Relaxed structures from a DFT study of the reaction Si2Cl6* → 2 SiCl3* on Si-terminated NbSi2(10-12) precovered with 6.5 CH3 per nm²

They can include metastable forms and reference structures, such as a clean host or a free molecule. Learned potentials proposed many of the starting structures, and made any amorphous part.

A slab (C10H30Nb27Si60), relaxed in rev-vdW-DF2 with the first 45 atoms held:
127
Lattice="14.3393 0 0 -4.658 10.7008 0 0 0 25" pbc="T T F"
Si 10.837 1.617 6
Si 6.56 2.243 6.037
Si -0.275 5.184 6
Si 9.787 5.81 6.037
Si 2.952 8.751 6
Si -1.325 9.377 6.037
Si 13.782 0.504 6.487
Si 2.67 4.071 6.487
Si 5.897 7.638 6.487
Nb 8.364 0.541 6.881
Si 4.105 1.081 6.863
Nb 11.592 4.108 6.881
Si 7.332 4.648 6.863
Nb 0.479 7.674 6.881
Si 10.559 8.215 6.863
Nb 0.284 2.986 7.313
Nb 3.511 6.553 7.313
Nb 6.738 10.12 7.313
Nb 1.702 0.082 7.744
Nb 4.929 3.648 7.744
Nb 8.156 7.215 7.744
Si 9.119 3.031 7.763
Si -1.993 6.598 7.763
Si 1.234 10.165 7.763
Si 12.238 1.901 8.138
Si 1.126 5.468 8.138
Si 4.353 9.035 8.138
Si 6.803 2.023 8.588
Si 2.526 2.649 8.626
Si 10.03 5.59 8.588
Si 5.753 6.216 8.626
Si -1.082 9.157 8.588
Si 8.981 9.783 8.626
Si 9.748 0.911 9.076
Si -1.364 4.478 9.076
Si 1.863 8.045 9.076
Nb 4.331 0.947 9.47
Si 0.071 1.487 9.451
Nb 7.558 4.514 9.47
Si 3.298 5.054 9.451
Nb 10.785 8.081 9.47
Si 6.525 8.621 9.451
Nb 10.589 3.393 9.901
Nb -0.523 6.96 9.901
Nb 2.704 10.526 9.901
Nb 12.001 0.484 10.302
Si 5.086 3.429 10.318
Nb 0.904 4.062 10.339
Si 8.324 7.02 10.321
Nb 4.114 7.616 10.257
Si -2.801 10.575 10.33
Si 8.209 2.286 10.69
Si 11.429 5.884 10.685
Si 0.33 9.429 10.698
Si 1.743 6.666 11.149
Si 12.856 3.099 11.195
Si 5.952 6.02 11.243
Si 9.18 9.567 11.198
Si 2.716 2.443 11.33
Si 4.924 10.174 11.266
Si -2.174 8.45 11.731
Si 5.691 1.339 11.78
Si 8.92 4.913 11.752
Nb 0.281 1.387 12.035
Nb 3.573 4.994 11.959
Nb 6.745 8.496 11.998
Si -0.762 5.422 12.145
Si 2.541 9.022 12.145
Si 10.406 1.854 12.161
Nb 3.343 0.165 12.409
Nb 6.575 3.787 12.381
Nb 9.819 7.346 12.401
Nb 7.942 0.862 12.829
Nb 11.176 4.431 12.777
Nb 0.102 7.941 12.787
Si 12.327 0.221 12.873
Si 1.287 4.318 12.947
Si 4.336 7.538 12.862
Si 7.419 6.309 13.175
Si -3.61 9.811 13.216
Si 4.244 2.783 13.29
Si 8.886 3.177 13.538
Si -2.159 6.801 13.628
Si 1.001 10.242 13.567
Si 12.428 2.378 13.757
Si 2.187 6.554 13.805
H 0.755 1.945 14.098
C 0.934 3.043 14.323
Si 6.791 9.263 14.436
H 2.963 0.127 14.649
H 6.31 4.347 14.556
H 9.495 0.088 14.715
C 6.63 5.421 14.693
C -2.623 10.2 14.835
H 0.098 3.387 14.945
H 10.79 4.499 14.898
H 7.41 1.037 14.961
H 1.826 3.003 14.964
C 9.77 4.009 15.032
H 5.704 5.955 14.955
C 6.604 0.244 15.087
C 4.159 2.741 15.226
H 8.993 8.495 15.398
H -2.267 9.302 15.358
C 5.302 10.008 15.353
H 1.417 0.126 15.499
H 9.159 4.812 15.463
H 4.548 9.228 15.547
H 5.19 2.67 15.606
H 3.752 3.696 15.591
H 7.302 5.396 15.563
H 2.414 10.105 15.618
H 3.58 1.916 15.664
C 12.519 2.024 15.653
C 2.501 6.313 15.688
H 5.894 0.746 15.758
H 9.96 3.244 15.799
C 8.021 8.812 15.809
H 13.317 1.303 15.882
H 3.471 5.845 15.911
H 11.563 1.588 15.98
H 1.698 5.706 16.136
H 12.688 2.948 16.227
H 2.472 7.303 16.173
H 5.569 10.483 16.311
H 7.606 7.97 16.39
H 8.178 9.647 16.51
